According to r2SCAN ΔSCF on r2SCAN+rVV10 geometries, a Si atom (in C3H9Si; bonded to 3 C, and to O of the surface) of reacted SiMe3Cl (split into C3H9Si (on O) and Cl (on Hf)) on clean m-HfO2(001) (coverage 0.95 per nm²) (remark: its lab check passed, but had no case like this; the surface is metastable, as it has a lower form; other products may be lower) has an EB(Si 2p3/2) (adsorbate-free surface E_vac = 0, calibrated to one experimental line) of 106.18 eV.
According to HSE06 ΔSCF on r2SCAN+rVV10 geometries, a surface Si atom (bonded to 3 Si, and to O of the adsorbate; level with the adsorbate-free surface's top heavy atom) beside reacted MeCHO (turned into C2H5O (with H from the slab, on Si)) on Si(100)-(2×1), with one H on each dimer atom (coverage 0.85 per nm²) (remark: other products may be lower) has an EB(Si 2p3/2) (adsorbate-free surface E_vac = 0, calibrated to one experimental line) of 104.72 eV and a XPS chemical shift of Si 2p3/2 from the substrate component of 0.81 eV.